Calculated properties

r²SCAN+rVV10 predicts that C14H11ClN2OS [P-1] has a minimum C–Cl interatomic distance of 1.73 Å. r²SCAN+rVV10 predicts that In2ThBr6 [No. 15] has a stiffness coefficient c44 of 8.9 GPa, a stiffness coefficient c55 of 7.4 GPa, a stiffness coefficient c66 of 8.2 GPa, a stiffness coefficient c15 of 4.4 GPa, a stiffness coefficient c25 of -4.4 GPa and a stiffness coefficient c35 of -0.8 GPa. r²SCAN+rVV10 gives C2H8N8O6 [No. 2] a splitting of the top two valence bands of 0.03 eV. r2SCAN gives W2CoIr5 [Amm2] a N(EF) of 0.60 per eV per atom.